Relaxed structures from a DFT study of the aqueous cleavage of the Hf-O bond of Hf(OH)3-OHf(OH)3 (a cluster model of HfO2) by H3PO4; 6 further explicit waters

They can include metastable forms and fragments. Learned potentials proposed many of the starting structures.

The reactants' complex (21 H, 2 Hf, 17 O and 1 P atoms, singlet), relaxed in B3LYP-D4 in a continuum of water:
41
pbc="F F F"
O 3.198 -1.825 2.987
Hf 1.651 -0.784 2.367
O 1.926 -1.169 0.36
O 2.313 0.998 3.173
O 0.034 0.469 1.647
Hf -0.093 2.266 0.454
O 0.015 3.681 -0.937
O 1.386 1.153 -0.828
O -1.317 3.221 1.714
O -1.097 -3.277 1.28
P -1.569 -2.327 0.092
O -0.282 -2.071 -0.818
O -2.555 -3.067 -0.76
O -2.034 -1.012 0.697
O -1.693 1.206 -0.573
O 1.71 2.874 1.572
O -2.839 -1.912 -3.204
O -1.824 0.586 -3.149
O 0.203 -1.972 3.183
O 0.868 0.941 -3.428
H 3.987 -2.291 3.275
H 2.69 -1.697 0.084
H 3.18 1.029 3.602
H 0.419 3.79 -1.807
H 1.658 0.261 -0.48
H -1.642 2.933 2.577
H 1.223 1.062 -1.809
H 0.535 -1.723 -0.35
H -2.774 -2.35 -2.315
H -1.928 0.319 -0.146
H -1.724 1.057 -1.561
H 2.483 3.14 1.05
H 2.03 2.171 2.257
H -2.395 1.144 -3.699
H -3.783 -1.915 -3.421
H -0.749 -0.108 1.455
H -2.218 -0.331 -3.184
H 0.445 -2.596 3.883
H 1.277 0.164 -3.838
H -0.615 -2.793 2.025
H -0.104 0.756 -3.428

The products' complex (21 H, 2 Hf, 17 O and 1 P atoms, singlet), relaxed in B3LYP-D4 in a continuum of water:
41
pbc="F F F"
O 0.878 -3.029 -3.571
Hf 0.707 -1.254 -2.62
O 1.962 -1.992 -0.925
O 2.036 -0.424 -3.879
O 1.036 0.563 -1.407
Hf -0.333 -0.97 1.958
O 1.622 -0.96 1.469
O -0.694 -2.793 1.114
O -0.847 -1.572 3.801
O -2.791 0.472 -1.48
P -2.154 1.118 -0.165
O -3.247 1.844 0.571
O -0.965 1.976 -0.591
O -1.643 -0.095 0.685
O -0.13 1.064 2.901
O -0.875 -2.363 -1.429
O 2.804 1.346 0.511
O 0.741 2.941 1.201
O -1.03 -0.377 -3.267
O -2.629 1.946 3.215
H 1.564 -3.216 -4.226
H 1.833 -1.631 0.016
H 2.399 -0.87 -4.656
H 2.132 -0.133 1.326
H -0.359 -3.647 1.42
H -0.706 -1.033 4.593
H -2.91 1.957 2.26
H 2.097 -2.95 -0.852
H 2.229 2.098 0.795
H 0.278 1.777 2.337
H -1.042 1.423 3.119
H -0.782 -2.599 -0.448
H -1.795 -2.088 -1.56
H 0.057 2.698 0.514
H 3.698 1.699 0.396
H 0.252 1.133 -1.112
H 0.616 3.878 1.412
H -0.975 0.273 -3.983
H 1.788 0.769 -0.8
H -2.113 0.155 -2.16
H -2.712 2.863 3.517

An intermediate (21 H, 2 Hf, 17 O and 1 P atoms, singlet), relaxed in B3LYP-D4 in a continuum of water:
41
pbc="F F F"
O -1.124 2.747 -1.861
Hf -0.769 2.993 0.383
O -2.549 1.947 0.427
O -0.611 2.696 2.42
O 0.898 1.993 -0.002
Hf 1.662 0.207 0.39
O 0.479 0.26 2.27
O 2.726 -0.007 -1.536
O 2.19 -1.869 1.119
O -1.094 0.23 -2.451
P -1.132 -0.877 -1.399
O -1.452 -2.246 -1.941
O -2.29 -0.522 -0.339
O 0.194 -0.898 -0.59
O 3.411 0.755 1.208
O 0.26 -3.531 1.605
O -1.551 -1.492 2.145
O 1.288 0.396 -3.655
O -0.778 4.984 0.258
O -0.4 -4.444 -0.873
H -1.941 3.134 -2.214
H -3.029 1.898 1.268
H -0.107 3.299 2.985
H -0.272 -0.395 2.317
H 3.588 0.429 -1.625
H 2.849 -1.949 1.826
H -1.104 -5.109 -0.873
H 1.457 -2.548 1.311
H -0.461 -2.906 1.842
H 0.074 1.162 2.45
H 4.221 0.289 1.448
H -0.005 -3.909 0.727
H 1.391 1.301 -3.985
H -2.371 0.46 -0.076
H 0.371 0.359 -3.262
H -1.134 1.762 -2.12
H 2.204 0.159 -2.395
H -2.272 -1.497 2.793
H -0.059 5.578 0.002
H -1.947 -1.209 1.287
H -0.809 -3.629 -1.284

An intermediate (21 H, 2 Hf, 17 O and 1 P atoms, singlet), relaxed in B3LYP-D4 in a continuum of water:
41
pbc="F F F"
O 0.742 3.496 -2.262
Hf -0.502 1.937 -1.93
O 1.2 0.614 -2.646
O -2.028 2.891 -0.935
O 0.439 1.708 0.059
Hf 0.601 0.267 1.596
O -0.832 1.486 2.831
O -1.156 -0.66 1.07
O 2.004 1.232 2.642
O 3.489 -2.541 -0.255
P 1.917 -2.207 -0.462
O 1.7 -1.819 -1.917
O 1.086 -3.381 -0.014
O 1.776 -0.974 0.467
O 0.607 -1.226 3.272
O -1.389 -0.036 -1.445
O 0.261 -3.675 2.481
O -0.764 -2.165 -2.926
O -1.34 1.931 -3.708
O -2.901 2.358 1.514
H 1.482 3.767 -1.703
H 2.048 1.056 -2.797
H -2.588 2.544 0.578
H -0.464 2.236 3.323
H -1.984 -0.665 1.567
H 2.102 1.694 3.483
H -2.768 3.239 -1.453
H 1.409 -0.324 -2.324
H 0.556 -3.593 1.526
H 0.446 -2.195 3.014
H 1.376 -1.211 3.863
H -1.368 -0.334 -0.48
H -1.215 -0.84 -2.011
H -1.168 -2.985 -2.604
H -0.677 -3.916 2.442
H 0.944 2.511 0.266
H 0.167 -2.178 -2.581
H -1.757 1.788 -4.561
H -3.577 1.669 1.425
H 3.783 -3.323 -0.751
H -1.658 1.822 2.347

An intermediate (21 H, 2 Hf, 17 O and 1 P atoms, singlet), relaxed in B3LYP-D4 in a continuum of water:
41
pbc="F F F"
O 1.32 0.765 -2.392
Hf -0.774 1.323 -1.913
O -1.265 2.158 -3.682
O -1.194 -0.601 -3.054
O -0.99 0.055 -0.396
Hf -0.311 -0.842 1.205
O -1.187 -2.671 0.786
O 1.427 -1.765 -0.015
O 0.754 -1.874 2.96
O 2.819 0.464 -0.332
P 2.486 1.182 0.985
O 3.601 1.166 1.999
O 1.184 0.577 1.576
O 2.152 2.71 0.652
O -3.514 1.537 1.214
O 3.143 -0.941 3.652
O -0.467 -2.846 -1.818
O -1.715 -0.033 2.45
O 0.1 2.916 -0.977
O -2.837 1.87 -1.295
H 1.945 0.683 -1.582
H -1.919 2.014 -4.377
H -1.037 -0.667 -4.008
H -1.822 -0.238 3.389
H 2.059 -1.034 -0.266
H 0.777 -2.842 3.02
H -0.596 -3.712 -2.234
H 1.437 -0.043 -2.917
H -0.923 -3.481 1.245
H 1.659 -1.537 3.24
H -3.118 1.743 -0.33
H -0.945 -1.477 -2.639
H 3.343 -0.142 3.09
H -4.38 1.109 1.301
H -0.857 -2.908 -0.901
H -2.876 0.942 1.7
H 1.087 -2.17 -0.838
H 0.182 3.759 -1.448
H 3.158 -0.622 4.567
H 1.365 2.809 0.023
H -3.273 2.663 -1.641

An intermediate (21 H, 2 Hf, 17 O and 1 P atoms, singlet), relaxed in B3LYP-D4 in a continuum of water:
41
pbc="F F F"
O 1.102 0.478 -2.322
Hf -0.993 1.186 -1.984
O -1.226 2.165 -3.708
O -1.39 -0.684 -3.279
O -1.124 -0.433 -0.53
Hf -0.107 -1.299 1.131
O -1.771 -2.016 1.958
O 0.932 -1.876 3.008
O 0.45 -2.946 0.065
O 2.98 1.239 -0.707
P 2.505 1.001 0.713
O 3.566 0.99 1.784
O 1.657 -0.309 0.75
O 1.462 2.172 1.104
O -2.941 1.702 1.374
O 3.107 -0.691 3.776
O 0.68 -2.218 -2.51
O -0.627 0.661 2.184
O -0.095 2.668 -0.906
O -2.906 1.504 -1.325
H 1.859 0.79 -1.718
H -1.67 1.94 -4.535
H -1.379 -0.545 -4.239
H -1.508 1.052 1.907
H 1.792 -1.433 3.323
H 0.003 -3.798 0.17
H 1.155 -2.884 -3.029
H 1.176 -0.503 -2.405
H -2.363 -1.875 2.706
H -2.984 1.622 0.381
H -3.701 1.2 1.705
H -0.726 -1.401 -3.089
H 3.858 -1.302 3.826
H -2.013 -0.819 -0.585
H 0.614 -2.569 -1.577
H 0.052 1.344 1.982
H 0.419 -2.131 3.79
H -0.569 3.501 -0.764
H 3.326 -0.055 3.031
H 0.861 2.414 0.32
H -3.464 2.155 -1.774

An intermediate (21 H, 2 Hf, 17 O and 1 P atoms, singlet), relaxed in B3LYP-D4 in a continuum of water:
41
pbc="F F F"
O 1.03 0.742 -2.315
Hf -1.127 1.188 -1.883
O -1.468 2.268 -3.526
O -1.363 -0.606 -3.316
O -1.07 -0.56 -0.582
Hf 0.056 -1.453 0.992
O -1.522 -2.389 1.771
O 1.178 -2.08 2.803
O 0.746 -2.946 -0.214
O 2.846 1.534 -0.645
P 2.421 1.124 0.751
O 3.498 1.124 1.807
O 1.706 -0.262 0.681
O 1.275 2.147 1.254
O 0.877 -1.966 -2.717
O -3.075 1.124 1.517
O 3.216 -0.732 3.672
O -0.627 0.35 2.21
O -0.355 2.658 -0.695
O -3.047 1.287 -1.184
H 1.759 1.073 -1.689
H -1.888 2.058 -4.37
H -1.393 -0.392 -4.262
H -1.547 0.675 1.978
H 1.969 -1.557 3.173
H 0.378 -3.84 -0.192
H 3.014 -0.278 4.504
H 1.199 -0.216 -2.482
H -2.107 -2.35 2.537
H 0.858 -2.405 -1.819
H 1.393 -2.54 -3.3
H -0.62 -1.26 -3.197
H -3.326 1.993 1.865
H -1.885 -1.07 -0.71
H 3.341 -0.003 2.994
H -0.02 1.109 2.057
H 0.719 -2.503 3.544
H -0.912 3.416 -0.466
H -3.104 1.219 0.525
H 0.642 2.396 0.498
H -3.667 1.923 -1.568

An intermediate (21 H, 2 Hf, 17 O and 1 P atoms, singlet), relaxed in B3LYP-D4 in a continuum of water:
41
pbc="F F F"
O 0.428 -2.261 -4.137
Hf 0.343 -1.124 -2.523
O 1.883 -2.313 -1.445
O 1.629 0.289 -3.182
O 0.593 0.011 -0.438
Hf 0.155 -0.991 1.668
O 1.928 -1.874 1.056
O -0.907 -2.648 1.072
O 0.097 -1.446 3.604
O -3.001 0.345 -0.659
P -2.2 1.21 0.423
O -3.182 2.092 1.143
O -1.069 1.931 -0.325
O -1.538 0.191 1.405
O 1.259 0.875 2.306
O -0.985 -2.637 -1.494
O -1.973 3.691 2.984
O 0.385 3.209 1.58
O -1.447 -0.165 -2.729
O 2.974 1.001 -0.931
H -0.161 -2.945 -4.481
H 1.958 -2.206 -0.42
H 2.017 0.31 -4.069
H 2.309 -2.571 1.61
H -1.823 -2.745 1.373
H 0.385 -0.893 4.343
H 2.679 0.888 -1.87
H 1.937 -3.26 -1.648
H -2.469 3.101 2.357
H 1.624 0.915 3.203
H 0.936 1.809 2.066
H -0.967 -2.683 -0.473
H -1.919 -2.599 -1.751
H -0.097 2.854 0.791
H -2.035 3.251 3.845
H -0.023 0.845 -0.476
H -0.353 3.454 2.188
H -1.484 0.64 -3.266
H 1.529 0.388 -0.46
H -2.428 0.103 -1.455
H 3.016 1.958 -0.785

The products' complex (21 H, 2 Hf, 17 O and 1 P atoms, singlet), relaxed in B3LYP-D4 in a continuum of water:
41
pbc="F F F"
O -0.005 -2.855 -3.923
Hf 0.438 -1.105 -3.038
O 1.844 -2.167 -1.619
O 1.753 -0.589 -4.447
O 1.247 0.534 -1.739
Hf 0.432 -0.645 1.852
O 2.024 -0.653 0.504
O -0.358 -2.341 1.026
O 1.432 -1.468 3.37
O -2.366 0.813 -1.27
P -1.507 1.609 -0.166
O -2.469 2.441 0.644
O -0.425 2.385 -0.913
O -0.845 0.515 0.715
O 1.214 1.366 2.565
O -1.05 -1.755 -1.42
O -2.836 1.662 3.148
O 1.516 3.217 0.732
O -1.117 0.149 -3.482
O -1.201 -0.352 3.367
H -0.645 -3.502 -3.596
H 1.667 -3.106 -1.45
H 1.978 -1.052 -5.265
H 2.915 -0.413 0.799
H -0.016 -3.226 1.216
H 1.475 -1.469 4.334
H -1.858 0.416 3.3
H 1.986 -1.718 -0.725
H -3.765 1.399 3.239
H 1.998 1.357 3.136
H 1.346 2.108 1.892
H -0.739 -2.065 -0.51
H -1.739 -1.091 -1.229
H 0.788 2.979 0.093
H -2.736 1.969 2.198
H 0.623 1.291 -1.514
H 1.303 4.108 1.047
H -1.018 0.833 -4.159
H 1.616 0.236 -0.861
H -1.897 0.678 -2.156
H -1.007 -0.494 4.306

The products' complex (21 H, 2 Hf, 17 O and 1 P atoms, singlet), relaxed in B3LYP-D4 in a continuum of water:
41
pbc="F F F"
O -1.318 -2.538 -3.949
Hf -0.023 -1.362 -2.958
O 0.338 -2.927 -1.369
O 1.504 -1.838 -4.15
O 1.452 -0.343 -1.59
Hf -0.181 -0.648 1.902
O -1.475 0.608 3.241
O 0.041 -1.794 3.524
O 1.55 0.6 2.689
O -1.402 1.887 -1.512
P -0.354 2.171 -0.321
O -0.78 3.445 0.364
O 1.039 2.184 -0.943
O -0.482 0.959 0.641
O -1.721 -1.659 1.01
O -1.725 -0.969 -1.494
O 1.227 -1.642 0.729
O -1.823 3.149 2.779
O -0.504 0.529 -3.577
O 2.961 1.896 0.898
H -2.253 -2.66 -3.736
H 0.702 -2.578 -0.492
H 1.518 -2.431 -4.913
H -1.481 0.458 4.198
H -0.031 -1.728 4.483
H 2.118 1.115 2.032
H 2.282 2.064 0.187
H -1.633 1.596 3.078
H 0.862 -3.705 -1.617
H -2.762 3.383 2.722
H -1.939 -2.574 1.238
H -1.734 -1.337 -0.552
H -1.929 -0.02 -1.386
H -1.455 3.291 1.857
H 2.076 -1.91 1.109
H 1.348 0.643 -1.431
H 2.155 0.175 3.315
H 0.075 1.018 -4.18
H 1.512 -0.749 -0.682
H -0.998 1.469 -2.339
H 3.244 2.774 1.197

The reactants' complex (21 H, 2 Hf, 17 O and 1 P atoms, singlet), relaxed in B3LYP-D4 in a continuum of water:
41
pbc="F F F"
O 3.097 -1.883 1.926
Hf 1.382 -1.182 1.159
O 1.81 -1.107 -0.864
O 2.367 0.802 1.522
O -0.332 -0.006 0.587
Hf -0.657 2.003 -0.119
O -2.069 2.189 1.337
O 0.914 1.348 -1.667
O -1.053 3.595 -1.252
O -0.844 -3.793 -0.981
P -1.418 -2.568 -1.82
O -0.126 -1.896 -2.513
O -2.288 -3.083 -2.916
O -2.026 -1.563 -0.853
O -2.091 0.956 -1.547
O 0.906 2.813 0.934
O -0.567 0.522 -3.801
O 0.511 -0.847 3.208
O 0.435 -2.986 1.111
O -1.307 0.995 3.631
H 3.891 -1.432 2.239
H 2.668 -1.414 -1.193
H 1.837 1.656 1.342
H -2.651 2.957 1.42
H 1.339 0.484 -1.414
H -1.501 3.79 -2.084
H 0.514 1.183 -2.554
H 0.601 -1.608 -1.877
H -0.43 -0.423 -3.564
H -1.764 0.972 -2.474
H -2.18 -0.024 -1.337
H 1.454 3.513 0.55
H 2.868 0.925 2.342
H -0.174 -0.121 3.368
H -0.517 0.582 -4.767
H -0.964 -0.645 0.16
H 1.095 -0.872 3.981
H 0.194 -3.482 1.906
H -0.977 1.694 4.216
H -0.345 -3.508 -0.141
H -1.601 1.464 2.801

The reactants' complex (21 H, 2 Hf, 17 O and 1 P atoms, singlet), relaxed in B3LYP-D4 in a continuum of water:
41
pbc="F F F"
O 3.141 -1.783 1.946
Hf 1.393 -1.136 1.216
O 1.84 -1.064 -0.805
O 2.298 0.88 1.652
O -0.333 0.009 0.613
Hf -0.69 2.002 -0.121
O -2.132 2.162 1.306
O 0.917 1.366 -1.639
O -1.108 3.574 -1.275
O -0.765 -3.808 -0.929
P -1.346 -2.598 -1.784
O -0.057 -1.911 -2.466
O -2.195 -3.134 -2.887
O -1.982 -1.595 -0.832
O -2.077 0.91 -1.565
O 0.834 2.863 0.946
O -0.507 0.485 -3.79
O 0.494 -0.81 3.253
O 0.48 -2.956 1.167
O -1.519 0.841 3.575
H 3.925 -1.329 2.28
H 2.705 -1.366 -1.119
H 3.227 1.018 1.412
H -2.735 2.915 1.38
H 1.352 0.512 -1.372
H -1.558 3.752 -2.109
H 0.536 1.186 -2.532
H 0.655 -1.601 -1.823
H -0.361 -0.455 -3.538
H -1.733 0.92 -2.486
H -2.153 -0.069 -1.343
H 1.374 3.571 0.568
H 1.781 1.719 1.393
H -0.267 -0.154 3.373
H -0.447 0.533 -4.755
H -0.953 -0.645 0.193
H 1.087 -0.705 4.013
H 0.249 -3.455 1.964
H -1.333 1.51 4.251
H -0.279 -3.507 -0.086
H -1.759 1.356 2.754
